* vapor-phase WCl4(OH) splitting into neutral WCl4 and OH fragments: PBE0-D3(BJ)//ωB97X-D3(BJ) (remark: not checked against measurements) BDE(0 K) 3.46 eV
* vapor-phase BF2(NH2) splitting into neutral BF2 and NH2 fragments: r2SCAN-D4//ωB97X-D3(BJ) (remark: not checked against measurements) BDE(0 K) 5.53 eV
* the gas-phase dissociation Ru(C6H6)(chd) → Ru(chd) + C6H6, chd: 1,3-cyclohexadiene: PBE0-D3(BJ)//ωB97X-D3(BJ) (remark: not checked against measurements) BDE(0 K) 3.04 eV
* the gas-phase dissociation CH2FBr → CH2Br + F: B2GP-PLYP-D3(BJ)//ωB97X-D3(BJ) (remark: not checked against measurements) BDE(0 K) 4.59 eV
* the gas-phase dissociation Se(OH) → Se + OH: B2GP-PLYP-D3(BJ)//ωB97X-D3(BJ) (remark: not checked against measurements) BDE(0 K) 2.76 eV
* gas-phase dissociation Hf(MeCp)Me → HfMe + MeCp: B2GP-PLYP-D3(BJ)//ωB97X-D3(BJ) (remark: not checked against measurements) BDE(0 K) 4.42 eV
* cleavage of the ReOBr–O bond in gas-phase ReO2Br: B2GP-PLYP-D3(BJ)//ωB97X-D3(BJ) (remark: not checked against measurements) BDE(0 K) 7.05 eV
* cleavage of the PbH2–H bond in gas-phase PbH3: PBE0-D3(BJ)//ωB97X-D3(BJ) (remark: not checked against measurements) BDE(0 K) 1.33 eV
* cleavage of the AlHF–F bond in gas-phase AlHF2: r2SCAN-D4//ωB97X-D3(BJ) (remark: not checked against measurements) BDE(0 K) 6.62 eV
* the gas-phase dissociation CHF2CHF → CHF2 + CHF, parent molecule: 1,2,2-trifluoroethyl radical: ωB97M-V//ωB97X-D3(BJ) (remark: not checked against measurements) BDE(0 K) 3.72 eV
* gas-phase dissociation ZnH(tBu) → ZnH + tBu: CCSD(T)//ωB97X-D3(BJ) (remark: not checked against measurements) BDE(0 K) 2.80 eV
* gas-phase dissociation InMe2(iBu) → InMe2 + iBu: B2GP-PLYP-D3(BJ)//ωB97X-D3(BJ) (remark: not checked against measurements) BDE(0 K) 2.56 eV
* cleavage of the C2F3–H bond in gas-phase C2HF3, parent molecule: trifluoroethylene: PBE0-D3(BJ)//ωB97X-D3(BJ) (remark: not checked against measurements) BDE(0 K) 4.85 eV
* gas-phase dissociation Al(OiPr)3 → Al(OiPr)2 + OiPr: PBE0-D3(BJ)//ωB97X-D3(BJ) (remark: not checked against measurements) BDE(0 K) 4.73 eV
* cleavage of the InCl–Cl bond in gas-phase InCl2: B2GP-PLYP-D3(BJ)//ωB97X-D3(BJ) (remark: not checked against measurements) BDE(0 K) 1.76 eV
* the gas-phase dissociation AlHPh → AlH + Ph: ωB97M-V//ωB97X-D3(BJ) (remark: not checked against measurements) BDE(0 K) 2.27 eV
* gas-phase dissociation AuMe(PF3) → Au(PF3) + CH3: B2GP-PLYP-D3(BJ)//ωB97X-D3(BJ) (remark: not checked against measurements) BDE(0 K) 3.34 eV
* vapor-phase IrO2(OH)2 splitting into neutral IrO2(OH) and OH fragments: PBE0-D3(BJ)//ωB97X-D3(BJ) (remark: not checked against measurements) BDE(0 K) 1.72 eV
* cleavage of the SnCl2–H bond in gas-phase SnHCl2: CCSD(T)//ωB97X-D3(BJ) (remark: not checked against measurements) BDE(0 K) 1.00 eV
* the gas-phase dissociation (CF3CO)2O → CF3C(O)OCO + CF3, parent molecule: trifluoroacetic anhydride: B2GP-PLYP-D3(BJ)//ωB97X-D3(BJ) (remark: not checked against measurements) BDE(0 K) 3.65 eV
* the gas-phase dissociation CFBr → CF + Br: PBE0-D3(BJ)//ωB97X-D3(BJ) (remark: not checked against measurements) BDE(0 K) 2.76 eV
* gas-phase dissociation SiH(NEt2) → Si(NEt2) + H: PBE0-D3(BJ)//ωB97X-D3(BJ) (remark: not checked against measurements) BDE(0 K) 3.05 eV
* cleavage of the TaCl3(OCH2CF3)–Cl bond in gas-phase TaCl4(OCH2CF3): r2SCAN-D4//ωB97X-D3(BJ) (remark: not checked against measurements) BDE(0 K) 4.00 eV
* vapor-phase IrI(CO)3 splitting into neutral IrI(CO)2 and CO fragments: PBE0-D3(BJ)//ωB97X-D3(BJ) (remark: not checked against measurements) BDE(0 K) 1.71 eV
* vapor-phase VCl3(NCO) splitting into neutral VCl3 and NCO fragments: PBE0-D3(BJ)//ωB97X-D3(BJ) (remark: not checked against measurements) BDE(0 K) 3.21 eV
* cleavage of the CHI–Cl bond in gas-phase CHClI: r2SCAN-D4//ωB97X-D3(BJ) (remark: not checked against measurements; a ground state's spin is unsure) BDE(0 K) 3.99 eV
* the gas-phase dissociation Ru(EtCp)Et(CO)2 → Ru(EtCp)Et(CO) + CO: r2SCAN-D4//ωB97X-D3(BJ) (remark: not checked against measurements) BDE(0 K) 1.77 eV
* gas-phase dissociation BMe2(AsH3) → BMe(AsH3) + CH3: B2GP-PLYP-D3(BJ)//ωB97X-D3(BJ) (remark: not checked against measurements; a ground state's spin is unsure; the neutral has a lower form) BDE(0 K) 3.63 eV
* gas-phase dissociation CH2=CF → CF + CH2, parent molecule: 1-fluorovinyl radical: r2SCAN-D4//ωB97X-D3(BJ) (remark: not checked against measurements) BDE(0 K) 5.35 eV
* gas-phase dissociation BMe2(NMe2) → BMe2 + NMe2: ωB97M-V//ωB97X-D3(BJ) (remark: not checked against measurements) BDE(0 K) 5.31 eV
* cleavage of the PdO–Cl bond in gas-phase PdOCl: PBE0-D3(BJ)//ωB97X-D3(BJ) (remark: not checked against measurements) BDE(0 K) 3.12 eV
* cleavage of the AlH2–H bond in gas-phase AlH3: ωB97M-V//ωB97X-D3(BJ) (remark: not checked against measurements) BDE(0 K) 3.64 eV